1. La2Ir2In in No. 15: DFT (r2SCAN) dip position in the reflection spectrum 480 nm, reflectivity at the dip 47 %